DFT results

crystal, symmetry, functional, result
B₂HfOs₂Ta₂, Cmmm, r2SCAN, incompressibility 287 GPa
Fe₃Zn, Cmmm, r2SCAN, crystal density 7.94 g/cm^3; formation energy with respect to competing phases 10 meV atom⁻¹; atomisation energy per atom 3.87 eV/atom; total DOS at the Fermi energy 0.36 per eV per atom
NH4ClO2, P-421m, r2SCAN+D4, mean atomic volume 9 Å^3/atom
B₂FeMn, P2₁/m, r2SCAN, mean atomic volume 8 Å^3/atom